SnSi3O8 (space group C2/m), under uniaxial strain of -3% in the [010] direction, other dimensions fixed
functional: PET-MAD-S 1.6 (machine-learned potential)
energy relative to the unstrained cell: 16.87 meV/atom
uniaxial stress, positive in tension: -21.36 GPa

Ca2OsH6 (space group Fm-3m), under biaxial strain of +1% in the (110) plane
functional: MACE-MPA-0 (machine-learned potential)
energy relative to the unstrained cell: 0.863 meV/atom
mean in-plane stress, positive in tension: 1.296 GPa

CdZn3O4 (space group Pm), under biaxial strain of +3% in the (001) plane
functional: PBE
energy relative to the unstrained cell: 11.21 meV/atom
mean in-plane stress, positive in tension: 4.526 GPa

magnesium antimonate (space group P4_2/mnm), under biaxial strain of +1.5% in the (001) plane
functional: PET-OMat-S+D3(BJ) (machine-learned potential)
energy relative to the unstrained cell: 4.852 meV/atom
mean in-plane stress, positive in tension: 4.437 GPa

Ni3SO6 (space group R3), under biaxial strain of +0.75% in the (0001) plane
functional: MACE-MPA-0 (machine-learned potential)
remark: not the ground state
energy relative to the unstrained cell: 1.434 meV/atom
mean in-plane stress, positive in tension: 3.260 GPa

wurtzite InN (space group P63mc), +1.6% uniaxial strain along [0001]
functional: GFN1-xTB (tight binding)
energy relative to the unstrained cell: 1.367 meV/atom
uniaxial stress, positive in tension: 1.570 GPa

hexagonal yttrium orthoaluminate, under biaxial strain of +3% in the (11-20) plane
functional: PBE
energy relative to the unstrained cell: 17.60 meV/atom
mean in-plane stress, positive in tension: 7.948 GPa

Ti10Ge5Si (space group Amm2), (100) plane strained biaxially by +3%, remaining dimensions unchanged
functional: PET-OMAD-S (machine-learned potential)
energy relative to the unstrained cell: 28.88 meV/atom
mean in-plane stress, positive in tension: 9.276 GPa

InCuO (space group P2/c), +1.5% uniaxial strain along [100]
functional: MACE-MPA-0 (machine-learned potential)
remark: doubtful: it relaxed to a cell whose proportions differ from the given one's by over 8%
energy relative to the unstrained cell: 0.273 meV/atom
uniaxial stress, positive in tension: 0.320 GPa

SnGeSi2O8 (space group P1), +1% biaxial strain in the (001) plane
functional: PBE
energy relative to the unstrained cell: -0.009 meV/atom
mean in-plane stress, positive in tension: 0.303 GPa

Hf2Zr3O10 (space group C2/m), +4.5% shear strain between [001] and [010]
functional: PBEsol
energy relative to the unstrained cell: 4.784 meV/atom
shear stress: 3.185 GPa

Na2HCl (space group R-3m), under biaxial strain of +3% in the (0001) plane
functional: PBEsol
energy relative to the unstrained cell: 4.489 meV/atom
mean in-plane stress, positive in tension: 1.317 GPa

MnFeGaAs (space group P21), +2.25% biaxial strain in the (010) plane, other dimensions held
functional: PET-OMat-S (machine-learned potential)
energy relative to the unstrained cell: 10.54 meV/atom
mean in-plane stress, positive in tension: 5.575 GPa

GeSi3 (space group Imm2), (010) plane strained biaxially by +1.5%, remaining dimensions unchanged
functional: LDA
energy relative to the unstrained cell: 6.334 meV/atom
mean in-plane stress, positive in tension: 3.272 GPa

2H-WSe2 (space group P63/mmc), +1.6% biaxial strain in the (0001) plane, other dimensions held
functional: PET-OMAD-S+D3(BJ) (machine-learned potential)
energy relative to the unstrained cell: 7.926 meV/atom
mean in-plane stress, positive in tension: 4.059 GPa

In2GaSbAs2 (space group P3m1), +1.6% uniaxial strain parallel to [0001]
functional: SevenNet-0 (machine-learned potential)
energy relative to the unstrained cell: 1.256 meV/atom
uniaxial stress, positive in tension: 0.849 GPa

Ga3NPAs (space group Cm), -1% biaxial strain in the (001) plane
functional: PET-MAD-S 1.6 (machine-learned potential)
energy relative to the unstrained cell: 1.973 meV/atom
mean in-plane stress, positive in tension: -1.821 GPa

CsCl-type LuAu, under biaxial strain of +2% in the (001) plane
functional: PBEsol
remark: doubtful
energy relative to the unstrained cell: 1.974 meV/atom

MgYAuPb (space group F-43m), under biaxial strain of +2% in the (001) plane
functional: SevenNet-0 (machine-learned potential)
energy relative to the unstrained cell: 1.245 meV/atom
mean in-plane stress, positive in tension: 0.527 GPa

Cd7ZnSe8 (space group P3m1), under +1.2% shear between [11-20] and [0001]
functional: Stillinger-Weber (force field)
energy relative to the unstrained cell: 0.328 meV/atom
shear stress: 0.324 GPa

BaSrZr2O6 (space group Amm2), under biaxial strain of +1.5% in the (010) plane
functional: PBE
remark: doubtful
energy relative to the unstrained cell: 5.227 meV/atom

LaBiAl2O6 (space group R32), +2% biaxial strain in the (0001) plane, other dimensions held
functional: r2SCAN
energy relative to the unstrained cell: 13.06 meV/atom
mean in-plane stress, positive in tension: 9.246 GPa

cesium iodide (space group Fm-3m), under biaxial strain of +1% in the (111) plane
functional: PBEsol
energy relative to the unstrained cell: 0.321 meV/atom
mean in-plane stress, positive in tension: 0.096 GPa

nickel monoaluminide (space group R-3m), (0001) plane strained biaxially by +4.5%, remaining dimensions unchanged
functional: MEAM (force field)
energy relative to the unstrained cell: 37.26 meV/atom
mean in-plane stress, positive in tension: 9.214 GPa